DFT results

Compound, Symmetry, Case, Functional, Remark, Result
ZnAuHf4C2, P-6m2, "(11-20) facet, 6.5 Å slab", DFT-r2SCAN, -, density of states within about 0.2 eV of the Fermi level 0.578 states/eV per atom
NpOI, P4/nmm, "two-dimensional crystal, number of layers: 1", r²SCAN+D3(BJ), doubtful, work function 3.83 eV